[DFT (PBEsol)] Sc2ZnPb [P4/mmm], +4.5% uniaxial strain along [100]: near-Fermi-level density of states (DOS, window half-width ≈ 0.2 eV) = 0.692 states/eV per atom, ⟨v_F⟩ = 3.009 10⁵ m/s, energy relative to the unstrained structure = 0.621 meV per atom, uniaxial tensile stress (negative in compression) = -0.353 GPa
[DFT (PBEsol)] tetragonal Al2InNP2 [I-4m2], on the lattice of InAl2NAs2 (remark: doubtful: the gap is so narrow that the bands may be crossed or inverted): calculated direct band gap = 0.111 eV
[DFT (PBEsol)] cubic CoFeInMn [F-43m]: near-Fermi-level density of states (DOS, window half-width ≈ 0.2 eV) = 1.264 states/eV per atom, ⟨v_F⟩ = 1.762 10⁵ m/s, spin polarisation in the vicinity of the Fermi level = -22.47 %, maximum site-projected spin moment = 2.484 μ_B
[DFT (r2SCAN)] orthorhombic O6Pt3Zn [Cmmm], +1.5% uniaxial strain along [100]: electron effective mass m* = 0.63 m_0
[DFT (PBE)] Ti3W2Al11 [P4mm], -2.4% uniaxial strain along [110]: near-Fermi-level density of states (DOS, window half-width ≈ 0.4 eV) = 0.384 states/eV per atom
[DFT (PBE)] hexagonal AlCo3SiY [P63/mmc]: volume per atom = 14.1 Å³ per atom
[PET-MAD-S 1.6 (machine-learned potential)] AuCuSn2 [P-3m1], -3% uniaxial strain along [1-100]: energy relative to the unstrained structure = 3.642 meV per atom, uniaxial tensile stress (negative in compression) = -1.831 GPa
[DFT (PBE)] tungsten disulfide (WS2), atomically thin sheet (remark: doubtful): electron work function = 5.64 eV
[PET-OMat-S (machine-learned potential)] Ni2LiAg3H4 [Amm2]: volume per atom = 10.3 Å³ per atom
[DFT (PBEsol)] tetragonal ClNPb2 [P-4m2]: mass per unit volume = 7.529 g/cc, mean nearest-neighbor separation = 2.500 Å, cell parameter a = 3.637 Å, c-axis length = 7.734 Å, average of the 2 shortest interatomic distances from the Pb site = 2.324 Å
[DFT (PBE)] monoclinic AlInN4Sc2 [C2/m], +2.4% uniaxial strain along [100] (remark: doubtful: the k-points may have missed a band edge, or a crossing of bands): reciprocal of the direction-averaged inverse hole effective mass = 0.635 m_0
[PBE+D3(BJ)] NbMoS2Se2 [P-6m2], +3% biaxial strain in the (0001) plane: ε_⊥ (normal to the (0001) plane) = -1.119 %
[MACE-MPA-0 (machine-learned potential)] orthorhombic Mg7SSe6 [Imm2]: ΔH_f = -1.28 eV/atom
[PET-OMat-S (machine-learned potential)] hexagonal RhRu9 [P-6m2], +1.2% biaxial strain in the (0001) plane: volume per atom = 14.0 Å³ per atom
[DFT (PBEsol)] monoclinic Al2InN6Sc3 [Cm], +1.5% biaxial strain in the (001) plane: minimum optical phonon frequency ω_min at the Γ point (imaginary modes negative) = 129.1 cm-1
[DFT (r2SCAN)] rhombohedral C3Si2Zr5 [R-3m]: volume per atom = 15.6 Å³ per atom
[DFT-LDA] HgGe2Br6 [P-3m1] (remark: doubtful: it includes the strain energy of another functional's geometry): ΔH_f = -0.77 eV/atom
[DFT (r2SCAN)] rhombohedral B2O6PbSn [R-3]: electron effective mass m* = 0.52 m_0
[DFT (PBE)] Ta10Ge3Si3 [Fmm2], +1% uniaxial strain along [100]: volume per atom = 16.5 Å³ per atom
[PBE0] monoclinic GeN2OSi [Cc], at 2 GPa: calculated direct band gap = 6.083 eV
[PET-MAD-S 1.6+D3(BJ) (machine-learned potential)] zinc blende ZnS, +1.2% shear strain between [001] and [110]: energy relative to the unstrained structure = 0.391 meV per atom, shear component of the stress tensor = 0.561 GPa
[DFT (PBE)] monoclinic Al4Ni3 [C2/m] (remark: doubtful: it includes the strain energy of another functional's geometry): ΔH_f = -0.40 eV/atom
[DFT (PBE)] rhombohedral BiRbSe2 [R-3m] (remark: doubtful): reciprocal of the direction-averaged inverse hole effective mass = 1.192 m_0
[DFT (r2SCAN)] rhombohedral GeSi [R-3m]: G_H = 62.67 GPa, Young's modulus (Voigt–Reuss–Hill average) = 150.8 GPa, C11 = 176.0 GPa, C12 = 43.77 GPa, C13 = 34.03 GPa
[DFT (r2SCAN)] orthorhombic Co7Ni [Pmm2], -1.5% biaxial strain in the (001) plane: distance from nickel to the furthest atom in its first coordination sphere = 2.490 Å, ε_⊥ (normal to the (001) plane) = 1.401 %
[MACE-MPA-0 (machine-learned potential)] tetragonal FeNaNb2O6 [P4/mmm]: volume per atom = 12.9 Å³ per atom
[DFT (PBEsol)] CdZnS2 [P3m1]: volume per atom = 21.9 Å³ per atom
[rev-vdW-DF2] rutile molybdenum dioxide [P42/mnm]: net magnetization = 0.63 μ_B/atom
[r2SCAN+D3(BJ)] hexagonal tin diselenide (SnSe2) [P63mc], on the lattice of SnS2: mean nearest-neighbor separation = 2.656 Å, average of the 3 shortest interatomic distances from the Se site = 2.657 Å
[PW91] hexagonal LaPb2 [P6/mmm]: near-Fermi-level density of states (DOS, window half-width ≈ 0.2 eV) = 0.728 states/eV per atom
[DFT (PBE)] Na2La2Sb2O [Imm2]: ΔH_f = -1.41 eV/atom
[DFT (r2SCAN)] hexagonal titanium (Ti) [P6/mmm], +1.6% biaxial strain in the (11-20) plane (remark: without LO-TO splitting): ω_max(Γ) = 228 cm-1